Formula, Space group, System, Method, Result
Sr2TiSnO6, I4/m, "(001)-plane biaxial strain: +2.4%, cell clamped out of plane", PBE, strain energy E_s 14.32 meV per atom; avg. in-plane stress (+ = tension) 7.315 GPa
PbSnSSe, P4/mmm, "ε_[110] = +2%, uniaxial", LDA, strain energy E_s 4.436 meV per atom; applied uniaxial stress (σ > 0 for tension) 2.756 GPa
wurtzite MgTe, -, "(0001) biaxial strain, ε = -4.5%", LDA, strain energy E_s 27.63 meV per atom; avg. in-plane stress (+ = tension) -3.102 GPa
4H-SiC, -, "(0001) biaxial strain, ε = +2.4%", PET-MAD-S 1.6 (machine-learned potential), strain energy E_s 19.69 meV per atom; avg. in-plane stress (+ = tension) 12.20 GPa